DFT results

According to rev-vdW-DF2//r²SCAN+rVV10, the removal of one surface atom as SiCl2(g) on partially Cl-substituted Si(110):H (one H per top Si atom, 7.2 H nm⁻² exchanged for Cl) (1.25 nm² cell) (remark: not checked against measurements; an upper bound) has an energy cost of removal at the easiest site found, with any ligands abstracted from the surface of 3.47 eV.